DFT results

[rev-vdW-DF2] CH3NCH(ads) on Al-terminated CuAl2(001), θ phase: total net Bader charge summed over the adsorbate atoms = -1.84 e, change in work function due to adsorption of one adsorbate per 1.46 nm² = -0.12 eV, wavenumber of the stiffest harmonic adsorbate mode = 2989 cm⁻¹
[rev-vdW-DF2] Ti(NH3)I4 adsorbed on N/Ti-terminated TiN(100): total net Bader charge summed over the adsorbate atoms = -0.72 e, change in work function due to adsorption of one adsorbate per 1.07 nm² = 0.47 eV, wavenumber of the stiffest harmonic adsorbate mode = 3458 cm⁻¹
[r2SCAN+rVV10] BH3 adsorbate on the clean (0001) surface of ruthenium, molecular adsorption, coverage 0.99 nm⁻²: q_ads (Bader, net) = -0.30 e, change in surface work function due to the adsorbate = -0.20 eV
[r2SCAN+rVV10] CdMe2 adsorbed on α-cristobalite SiO2(101) with 4.9 single silanols per nm², molecular adsorption, coverage 0.61 nm⁻²: q_ads (Bader, net) = 0.03 e, VL shift upon adsorption = -0.10 eV
[rev-vdW-DF2] surface-bound CCN on IrSi (011) in the b < a < c axis setting, Si-terminated: total net Bader charge summed over the adsorbate atoms = -1.50 e, change in work function due to adsorption of one adsorbate per 1.57 nm² = 0.09 eV, wavenumber of the stiffest harmonic adsorbate mode = 1841 cm⁻¹
[rev-vdW-DF2] SiOH(ads) on Si-terminated WSi2(112), tetragonal phase: total net Bader charge summed over the adsorbate atoms = 0.01 e, change in work function due to adsorption of one adsorbate per 1.24 nm² = 0.04 eV, wavenumber of the stiffest harmonic adsorbate mode = 3633 cm⁻¹
[rev-vdW-DF2] Al(C2H5)(EtCp) adsorbed on Al/Ni-terminated NiAl(110): total net Bader charge summed over the adsorbate atoms = 0.32 e, change in work function due to adsorption of one adsorbate per 1.64 nm² = -0.45 eV, wavenumber of the stiffest harmonic adsorbate mode = 3119 cm⁻¹
[rev-vdW-DF2] Mo(111) with adsorbed cyclo-CH2CH2CH2CHCHCH: total net Bader charge summed over the adsorbate atoms = -0.80 e, change in work function due to adsorption of one adsorbate per 1.2 nm² = -0.54 eV, wavenumber of the stiffest harmonic adsorbate mode = 2967 cm⁻¹